[rev-vdW-DF2] Ru(CO)4(ads) on O-precovered Ru(0001) with an O areal density of 7.9 × 10^14 cm⁻², lateral cell area: 1.02 nm²: net Bader charge on the adsorbate = -0.23 e, work function change on adsorption = -0.09 eV, highest harmonic wavenumber of the adsorbate = 2058 cm-1